crystal & symmetry & theory & result \\
\hline
triclinic C8HCsN4O2 & No. 2 & r²SCAN+rVV10 & effective mass of electrons at an angle of 22° to [1−10] 8.0 m0; effective mass of electrons at an angle of 4° to [110] 22 m0 \\
Ag2PdCl6 & Pnnm & r2SCAN & a-axis electron effective mass 2.5 m0; electron mass parallel to the b-axis 6.3 m0; electron effective mass along [001] 9.0 m0 \\
orthorhombic K3NaTe4 & No. 71 & r²SCAN+rVV10 & electron mass parallel to the b-axis 0.091 m0; a-axis electron effective mass 3.2 m0 \\
monoclinic NiMnSc2O6 & No. 14 & r²SCAN+U & electron mass parallel to the b-axis 1.8 m0; electron eff. mass (20° off the (100) normal) 4.2 m0; conduction-band effective mass at 20° from the c axis 10 m0 \\
triclinic NH4(C2HO4)(C2H2O4)·2H2O & No. 2 & r²SCAN+rVV10 & electron mass parallel to the b-axis 2.2 m0; conduction-band effective mass at 5° from the a axis 46 m0 \\
monoclinic AgGeO(AsO4) & No. 15 & r2SCAN & electron mass parallel to the b-axis 0.29 m0; electron effective mass at 5° from c* 0.31 m0; conduction-band effective mass at 5° from the a axis 0.37 m0 \\
NdBi2O4Cl & P4/mmm & r2SCAN & electron mass m* in the basal (ab) plane 0.25 m0; electron effective mass along [001] 0.53 m0 \\
triclinic C22H24CoN4O8 & No. 2 & r²SCAN+rVV10 & effective mass of electrons in the [1−1−1] direction 4.5 m0 \\
monoclinic RbGeVTe3 & No. 11 & r²SCAN+rVV10 & electron mass parallel to the b-axis 3.3 m0; a-axis electron effective mass 6.3 m0 \\
tetragonal germanium ditelluride (GeTe2) & No. 122 & r²SCAN+rVV10 & electron mass m* in the basal (ab) plane 0.39 m0; electron effective mass along [001] 0.37 m0 \\
orthorhombic Pr2SiO4Te & - & r2SCAN & electron effective mass along [001] 0.61 m0; electron mass parallel to the b-axis 0.76 m0; a-axis electron effective mass 4.9 m0 \\
orthorhombic CsNaReH9 & No. 62 & r2SCAN & electron mass parallel to the b-axis 1.9 m0; electron effective mass along [001] 1.9 m0; a-axis electron effective mass 7.0 m0 \\
C8H11N7O5 & P-1 & r²SCAN+rVV10 & electron effective mass me* (2° off the b-axis) 4.4 m0 \\
LiAcOTe & P4/nmm & r2SCAN & electron mass m* in the basal (ab) plane 0.31 m0; electron effective mass along [001] 0.83 m0 \\
monoclinic Cs2Cd3F8 & No. 12 & r2SCAN & electron mass parallel to the b-axis 0.53 m0; conduction-band effective mass at 2° from the c axis 0.54 m0; electron eff. mass (2° off the (100) normal) 0.69 m0 \\
monoclinic HgNiGe2O6 & No. 15 & r²SCAN+U & electron effective mass at 19° from c* 0.28 m0; electron mass parallel to the b-axis 0.37 m0; conduction-band effective mass at 19° from the a axis 0.40 m0 \\